DFT results

According to PBEsol, CaZnGe (P6_3/mmc) has a volume of 21.0 Å³/atom.